DFT results

hydrogen atom bound to the bare iridium(111) surface (surface concentration 0.98E14 cm-2) was studied in vdW-DF2, where its shortest bond from adsorbate H to surface Ir equals 1.61 Å.